Simulation summary

orthorhombic TiS5 [Cmcm]
functional: r2SCAN+rVV10
shortest S–S bond length: 2.06 Å
minimum Ti–S interatomic distance: 2.45 Å

orthorhombic PtFeSr4O8 [Cmmm]
functional: r2SCAN+U
minimum Fe–O interatomic distance: 1.95 Å
minimum Pt–O interatomic distance: 1.97 Å
minimum Sr–O interatomic distance: 2.42 Å

tetragonal In3AgSb2Te2 [P-4m2]
functional: r2SCAN+rVV10
minimum Ag–Te interatomic distance: 2.77 Å
minimum In–Sb interatomic distance: 2.81 Å

tetragonal indium(I) fluoride [P4/nmm]
functional: r2SCAN+rVV10
minimum In–F interatomic distance: 2.41 Å

rhombohedral Bi2Ge3Te6 [R-3m]
functional: r2SCAN+rVV10
minimum Ge–Te interatomic distance: 2.98 Å
minimum Bi–Te interatomic distance: 3.04 Å

cubic In2Zn5Ba3O11 [F-43m]
functional: r2SCAN
minimum Zn–O interatomic distance: 1.92 Å
minimum In–O interatomic distance: 2.17 Å
minimum Ba–O interatomic distance: 2.75 Å

cubic PdRhV6 [Pm-3]
functional: r2SCAN
shortest V–V bond length: 2.36 Å
minimum V–Rh interatomic distance: 2.66 Å
minimum V–Pd interatomic distance: 2.67 Å

rhombohedral FeBaF6 [R-3m]
functional: r2SCAN+U
minimum Fe–F interatomic distance: 1.85 Å
minimum Ba–F interatomic distance: 2.80 Å

Mg2AlSbO6 [R3]
functional: r2SCAN
minimum Al–O interatomic distance: 1.88 Å
minimum Sb–O interatomic distance: 1.96 Å
minimum Mg–O interatomic distance: 2.02 Å

L12 TiPt3 [Pm-3m]
functional: r2SCAN
minimum Ti–Pt interatomic distance: 2.77 Å

trigonal TiMn2S6 [P-3m1]
functional: r2SCAN+rVV10
minimum Mn–S interatomic distance: 2.34 Å
minimum Ti–S interatomic distance: 2.41 Å

Ba2Pr2Co4O11 [P2/m]
functional: r2SCAN+U
minimum Co–O interatomic distance: 1.81 Å
minimum Pr–O interatomic distance: 2.55 Å
minimum Ba–O interatomic distance: 2.78 Å